Q: What does BEEF-vdW on rev-vdW-DF2 geometries give for an ordered monolayer of the alkyne C8H6 (R-C≡CH → RCC* + ½ H2, R = phenyl) on bare Ta(110) (5.21 molecules per nm², 2 per cell) (remark: not checked against measurements)?
A: The ΔE_rxn per molecule (vs uncoated surface + gas, negative if favourable) is -3.17 eV and the work function Φ of the uncoated substrate is 5.01 eV.

Q: What does r2SCAN+rVV10 on rev-vdW-DF2 geometries give for an ordered monolayer of the thiol C10H5F17S (R-SH → RS* + ½ H2, R = 1H,1H,2H,2H-perfluorodecyl) on clean platinum (111) surface (1-molecule cell, 3.75 molecules/nm²) (remark: not checked against measurements)?
A: The ΔE_rxn per molecule (vs uncoated surface + gas, negative if favourable) is -2.46 eV and the work function Φ of the uncoated substrate is 5.83 eV.

Q: What does optB88-vdW on rev-vdW-DF2 geometries give for an ordered monolayer of C6H6O (R-OH → RO* + ½ H2, R = phenyl) on clean rhodium (111) surface (2-molecule cell, 4.6 molecules/nm²) (remark: not checked against measurements)?
A: The ΔE_rxn per molecule (vs uncoated surface + gas, negative if favourable) is -0.71 eV.

Task: estimate the rev-vdW-DF2 result for an ordered monolayer of the carboxylic acid C19H38O2 (R-COOH → RCOO* + H*, R = octadecyl, H* on a surface anion) on bare tetragonal SrTiO3(001), TiO2-ended (1-molecule cell, 3.3 molecules/nm²) (remark: not checked against measurements).
Answer: ΔE_rxn per molecule (vs uncoated surface + gas, negative if favourable) -3.64 eV and area-normalized reaction energy with respect to the uncoated substrate and the vapor (negative values favorable) -12.0 eV/nm²

Task: estimate the r2SCAN+rVV10 on rev-vdW-DF2 geometries result for an ordered monolayer of the phosphonic acid C10H6F17O3P (R-PO(OH)2 → RPO3H* + ½ H2, R = 1H,1H,2H,2H-perfluorodecyl) on bare (0001) surface of θ-TaN ending in an Ta layer (2-molecule cell, 3.84 molecules/nm²) (remark: not checked against measurements; the uncoated surface has a lower, rebuilt form; a head's P has sunk onto the metal, so it's no plain phosphonate; a packing that reacted further is lower, so the layer may not last; a proton has passed between the heads, so the equation gives their average form).
Answer: ΔE_rxn per molecule (vs uncoated surface + gas, negative if favourable) -4.32 eV

Task: estimate the optB88-vdW on rev-vdW-DF2 geometries result for an ordered monolayer of the carboxylic acid C7H5F9O2 (R-COOH → RCOO* + ½ H2, R = 1H,1H,2H,2H-perfluorohexyl) on clean gold (111) surface (1-molecule cell, 2.75 molecules/nm²) (remark: not checked against measurements; without the herringbone reconstruction).
Answer: ΔE_rxn per molecule (vs uncoated surface + gas, negative if favourable) -0.41 eV

Q: What does optB88-vdW on rev-vdW-DF2 geometries give for an ordered monolayer of the thiol C7H8S (R-SH → RS* + H*, R = benzyl, H* on a surface anion) on (-111) face of bare monoclinic ZrO2 (2-molecule cell, 4.51 molecules/nm²) (remark: not checked against measurements; protons moved, so the layer isn't quite the equation's product)?
A: The ΔE_rxn per molecule (vs uncoated surface + gas, negative if favourable) is -1.69 eV.

Q: What does optB88-vdW on rev-vdW-DF2 geometries give for an ordered monolayer of the sulfonic acid C8H18O3S (R-SO3H → RSO3* + H*, R = octyl, H* on a surface anion) on uncoated AlN(10-10) substrate (2-molecule cell, 2.59 molecules/nm²) (remark: not checked against measurements)?
A: The ΔE_rxn per molecule (vs uncoated surface + gas, negative if favourable) is -5.87 eV.

Task: estimate the r2SCAN+rVV10 on rev-vdW-DF2 geometries result for an ordered monolayer of the alkene C8H8 (C-H* + R-CH=CH2 → C-CH2CH2R*, R = phenyl) on diamond(111) fully terminated by H, one H per top-layer C atom (1-molecule cell, 3.65 molecules/nm²) (remark: not checked against measurements).
Answer: ΔE_rxn per molecule (vs uncoated surface + gas, negative if favourable) -0.59 eV

Task: estimate the optB88-vdW on rev-vdW-DF2 geometries result for an ordered monolayer of the alkyne C8H6 (R-C≡CH → RCC* + ½ H2, R = phenyl) on bare Al(111) (4.84 molecules per nm², 2 per cell) (remark: not checked against measurements; a thicker slab binds a little more weakly).
Answer: ΔE_rxn per molecule (vs uncoated surface + gas, negative if favourable) -1.09 eV

Q: What does optB88-vdW on rev-vdW-DF2 geometries give for an ordered monolayer of the amine C4H11N (R-NH2 → RNH2*, R = butyl) on clean titanium (0001) surface (2-molecule cell, 3.85 molecules/nm²) (remark: not checked against measurements; r2SCAN+rVV10's magnetism here may be an artefact; without spin, though the layer may be magnetic)?
A: The ΔE_rxn per molecule (vs uncoated surface + gas, negative if favourable) is -1.53 eV.

Q: What does r2SCAN+rVV10 on rev-vdW-DF2 geometries give for an ordered monolayer of the carboxylic acid C13H26O2 (R-COOH → RCOO* + H*, R = dodecyl, H* on a surface anion) on pristine α-Al2O3(1-102) (2-molecule cell, 2.74 molecules/nm²) (remark: not checked against measurements)?
A: The ΔE_rxn per molecule (vs uncoated surface + gas, negative if favourable) is -4.04 eV.

Q: What does r2SCAN+rVV10 on rev-vdW-DF2 geometries give for an ordered monolayer of the phosphonic acid C6H2F5O3P (R-PO(OH)2 → RPO3H* + H*, R = pentafluorophenyl, H* on a surface anion) on pristine (110) surface of rutile SnO2 (2-molecule cell, 1.86 molecules/nm²) (remark: not checked against measurements; sensitive to the slab's thickness; protons moved, so the layer isn't quite the equation's product)?
A: The ΔE_rxn per molecule (vs uncoated surface + gas, negative if favourable) is -4.64 eV.

Task: estimate the r2SCAN+rVV10 on rev-vdW-DF2 geometries result for an ordered monolayer of the carboxylic acid C5H10O2 (R-COOH → RCOO* + H*, R = butyl, H* on a surface anion) on bare w-ZnO(10-10) (3-molecule cell, 4.47 molecules/nm²) (remark: not checked against measurements).
Answer: ΔE_rxn per molecule (vs uncoated surface + gas, negative if favourable) -2.39 eV

Task: estimate the BEEF-vdW on rev-vdW-DF2 geometries result for an ordered monolayer of the amine C18H39N (R-NH2 → RNH2*, R = octadecyl) on adsorbate-free β-phase Ga2O3(010) (1-molecule cell, 1.46 molecules/nm²) (remark: not checked against measurements; the uncoated surface has a lower, rebuilt form).
Answer: ΔE_rxn per molecule (vs uncoated surface + gas, negative if favourable) -2.91 eV

Q: What does r2SCAN+rVV10 on rev-vdW-DF2 geometries give for an ordered monolayer of the thiol C4H10S (R-SH → RS* + H*, R = butyl, H* on a surface anion) on uncoated GaN(10-10) substrate (1-molecule cell, 3.04 molecules/nm²) (remark: not checked against measurements)?
A: The ΔE_rxn per molecule (vs uncoated surface + gas, negative if favourable) is -3.25 eV.

Q: What does rev-vdW-DF2 give for an ordered monolayer of the thiol C18H38S (R-SH → RS* + ½ H2, R = octadecyl) on clean tungsten (110) surface (1-molecule cell, 4.72 molecules/nm²) (remark: not checked against measurements)?
A: The ΔE_rxn per molecule (vs uncoated surface + gas, negative if favourable) is -3.86 eV, the area-normalized reaction energy with respect to the uncoated substrate and the vapor (negative values favorable) is -18.2 eV/nm² and the work function Φ of the uncoated substrate is 5.06 eV.

Task: estimate the optB88-vdW on rev-vdW-DF2 geometries result for an ordered monolayer of the phosphonic acid C8H19O3P (R-PO(OH)2 → RPO3H* + H*, R = octyl, H* on a surface anion) on uncoated RuO2(110) substrate (1-molecule cell, 2.55 molecules/nm²) (remark: not checked against measurements; r2SCAN+rVV10's magnetism here may be an artefact; without spin, though the layer may be magnetic).
Answer: ΔE_rxn per molecule (vs uncoated surface + gas, negative if favourable) -4.50 eV

Q: What does optB88-vdW on rev-vdW-DF2 geometries give for an ordered monolayer of the phosphonic acid C18H39O3P (R-PO(OH)2 → RPO3H* + ½ H2, R = octadecyl) on uncoated RuAl(110) substrate (2-molecule cell, 3.19 molecules/nm²) (remark: not checked against measurements; r2SCAN+rVV10's magnetism here may be an artefact)?
A: The ΔE_rxn per molecule (vs uncoated surface + gas, negative if favourable) is -4.16 eV.

Q: What does r2SCAN+rVV10 on rev-vdW-DF2 geometries give for an ordered monolayer of the thiol C12H10S (R-SH → RS* + ½ H2, R = biphenyl-4-yl) on bare Ir(111) (3.93 molecules per nm², 2 per cell) (remark: not checked against measurements; a thicker slab probably binds a little more strongly)?
A: The ΔE_rxn per molecule (vs uncoated surface + gas, negative if favourable) is -2.48 eV.

Task: estimate the BEEF-vdW on rev-vdW-DF2 geometries result for an ordered monolayer of the thiol C12H10S (R-SH → RS* + ½ H2, R = biphenyl-4-yl) on bare NiAl(110) (3.46 molecules per nm², 2 per cell) (remark: not checked against measurements).
Answer: ΔE_rxn per molecule (vs uncoated surface + gas, negative if favourable) -1.21 eV and work function Φ of the uncoated substrate 4.91 eV

Q: What does rev-vdW-DF2 give for an ordered monolayer of the amine C8H19N (R-NH2 → RNH2*, R = octyl) on bare Nb(110) (3.72 molecules per nm², 2 per cell) (remark: not checked against measurements)?
A: The ΔE_rxn per molecule (vs uncoated surface + gas, negative if favourable) is -1.55 eV, the area-normalized reaction energy with respect to the uncoated substrate and the vapor (negative values favorable) is -5.8 eV/nm² and the work function Φ of the uncoated substrate is 4.68 eV.

Q: What does BEEF-vdW on rev-vdW-DF2 geometries give for an ordered monolayer of the amine C10H6F17N (R-NH2 → RNH2*, R = 1H,1H,2H,2H-perfluorodecyl) on bare MgO(100) (3.79 molecules per nm², 2 per cell) (remark: not checked against measurements)?
A: The ΔE_rxn per molecule (vs uncoated surface + gas, negative if favourable) is -1.39 eV.

Q: What does rev-vdW-DF2 give for an ordered monolayer of the alcohol C12H26O (R-OH → RO* + ½ H2, R = dodecyl) on clean cobalt (0001) surface (1-molecule cell, 3.81 molecules/nm²) (remark: not checked against measurements)?
A: The ΔE_rxn per molecule (vs uncoated surface + gas, negative if favourable) is -1.72 eV, the area-normalized reaction energy with respect to the uncoated substrate and the vapor (negative values favorable) is -6.6 eV/nm² and the work function Φ of the uncoated substrate is 5.22 eV.